{"formula": "2H-WS₂ (space group P63/mmc) with Ru replacing 4.17% of the W atoms (7.7×10²⁰ cm⁻³)", "case": "bulk layered crystal, periodic array of neutral dopants, at the undoped r2SCAN+rVV10 lattice, site symmetry mm2, no spin-orbit coupling", "xc": "r2SCAN on r2SCAN+rVV10 geometries", "remark": "not checked against measurements; another form is close in energy, and other methods may prefer it", "ΔE of the fourth-lowest split CBM level relative to the undoped CBM [eV]": 0.038, "spectral weight of the fourth-lowest level into which the conduction band edge splits [%]": 18, "shift on doping of the fifth-lowest level into which the conduction band edge splits [eV]": 0.283, "spectral weight of the fifth-lowest level into which the conduction band edge splits [%]": 11}
{"formula": "ordered Hf₀.₅Zr₀.₅O₂", "sg": "No. 7", "case": "silicon-vacancy pair (Si_Hf–V_O), on the O site with 2 Hf + 1 Zr neighbours at a mean 2.11 Å, net spin 0 μB at charge 0 and 1 μB at charge -1, in a metastable form at charge 0", "xc": "HISS", "remark": "one vibration describes it poorly; such barriers missed their lab check, and real ones can be far lower", "classical barrier to electron trapping by the defect in charge state 0, from configuration-coordinate curves [eV]": 0.00, "ΔE_b for e⁻ capture (Marcus), initial charge state 0 [eV]": 0.00}
{"formula": "homogeneous gas reaction MoOCl₄ + H₂S → Mo(OH)(SH)Cl₄ (addition route)", "xc": "CCSD(T)//ωB97X-D3(BJ)", "remark": "not checked against measurements; its basis overbinds saddles with such heavy atoms, so the barrier is probably too low", "activation enthalpy at 298 K relative to the separated reactants on the singlet surface [kJ/mol]": 131.6}
{"formula": "protolytic ligand substitution of RhCl(CO)₂(g) with CH₃C(O)OH(g) that produces Rh(CH₃C(O)O)(CO)₂(g) and releases HCl(g)", "xc": "ωB97M-V//ωB97X-D3(BJ)", "quantum tunnelling correction factor at 100 °C from the Eckart model for the highest transition state": 1, "quantum tunnelling correction factor at 200 °C from the Eckart model for the highest transition state": 1, "quantum tunnelling correction factor at 300 °C from the Eckart model for the highest transition state": 1, "quantum tunnelling correction factor at 400 °C from the Eckart model for the highest transition state": 1}
{"formula": "oxidative attack of HO₂⁻ on the Si–Si bond of the SiH₂(OH)–SiF₃ cluster model of Si in water", "case": "3 further explicit waters, etchant at 1 mol/L, multistep oxidation", "xc": "ωB97M-V/C-PCM//B3LYP-D4", "remark": "this method missed its lab check; the change with temperature is unreliable; counts from a minimum that may not be reached", "log10 of the Eyring rate constant per bond (s⁻¹) at 80 °C and 1 M etchant": 2.6}
{"formula": "SiH₂Cl₂_ad on the Si termination of tetragonal WSi₂(112) already bearing Br adatoms at an areal density of 6.4 nm⁻²", "case": "1.24 nm² cell", "xc": "rev-vdW-DF2", "remark": "this method missed its lab check on clean surfaces; the surface itself rearranges; an adsorbed state may be short-lived; the layer has a lower arrangement that the search missed", "ΔE_ads (negative for stable adsorption) [eV]": -0.36, "change in adsorption energy relative to the clean surface (positive = weaker binding) [eV]": 0.02}
{"formula": "hydroxylated bixbyite In2O3(111), with 3.4 bridging OH per nm²", "case": "surface In atom (bonded to 5 O; 1.5 Å below the adsorbate-free surface's top heavy atom) beside the adsorbed product of the step O-GaEt2* + H2O → O-GaEt(OH)* + C2H6 (earlier: GaEt3 binds at O-H and loses Et as C2H6), coverage 0.56 per nm²", "xc": "HSE06 ΔSCF on r2SCAN+rVV10 geometries", "remark": "its lab check passed, but had no case like this; its calibration, in a metal, may not carry over; the product may have lower forms", "E_B(In 3d5/2) (adsorbate-free surface E_vac = 0, calibrated to one experimental line) [eV]": 448.82}
{"formula": "α-Al₂O₃", "sg": "No. 167", "case": "carbon-germanium pair (C_O–Ge_Al), charge +1, spin 1, about C1 symmetry, nucleus: Ge with 1 C at 1.86 Å and 5 O at 1.86 to 2.03 Å, part of the defect, 1.86 Å from the atom with the most spin", "xc": "r2SCAN on HSE06 geometries", "remark": "the isotropic part lacks core polarization", "isotropic component of the germanium-73 hyperfine tensor [MHz]": 21.5, "⁷³Ge anisotropic hf coupling A_aniso (A∥ = A_iso + 2A_aniso) [MHz]": 0.50}